Simulation summary

Within EAM (force field), the (101) surface plane of L10 PdPt (4.6 Å film) is found to have a surface energy γ of 1.9 J/m^2.
The (110) surface of IrNi2Cu [Pmmm] (6.3 Å film) was studied in PBE (remark: doubtful: it includes the strain energy of another functional's geometry), where its surface energy γ equals 1.8 J/m^2.
The (001) surface plane of NaCl-type LuBi (15.5 Å film) was studied in PET-OMAD-S (machine-learned potential), where its surface energy γ equals 0.3 J/m^2.
The (11-20) surface plane of In5P2AsSb2 [R3m, No. 160] (4.4 Å film) was studied in r2SCAN, where its surface energy γ equals 0.4 J/m^2.
The (100) surface plane of In4GaAs2Bi3 [I-4m2, No. 119] (6.9 Å film) was studied in PBE, where its surface energy γ equals 0.3 J/m^2.
Within PBE, the (001) surface plane of rock-salt TaC (4.5 Å film) is found to have a surface energy γ of 1.7 J/m^2. When TaC (phase not stated) is measured, the mean surface energy is 1.29 J/m² (1373 K).
Within PET-OMAD-S (machine-learned potential), the (100) surface plane of FeB-type TiSi (6.5 Å film) is found to have a surface energy γ of 2.5 J/m^2.
Within SevenNet-l3i5 (machine-learned potential), the (010) surface plane of SnGe2N4 [P21/m, No. 11] (6.4 Å film) is found to have a surface energy γ of 1.6 J/m^2.
The (010) surface plane of InGaAlP3 [Imm2, No. 44] (4.0 Å film) was studied in PBE+D3(BJ) (remark: doubtful: it includes the strain energy of another functional's geometry), where its surface energy γ equals 0.8 J/m^2.
Within LAK, the (0001) surface plane of β-Si3N4 [P63/m, No. 176] (7.2 Å film) (remark: doubtful: it includes the strain energy of another functional's geometry) is found to have a surface energy γ of 3.0 J/m^2. When Si3N4 (phase not stated) is measured, the mean surface energy is 1.8 J/m² (clean powder).
The (11-20) surface plane of Ca2PI [R-3m, No. 166] (8.6 Å film) was studied in r2SCAN, where its surface energy γ equals 0.8 J/m^2.
Within rev-vdW-DF2, the (100) surface plane of Ga2AlAs3 [Imm2, No. 44] (10.1 Å film) (remark: doubtful: it includes the strain energy of another functional's geometry) is found to have a surface energy γ of 0.8 J/m^2.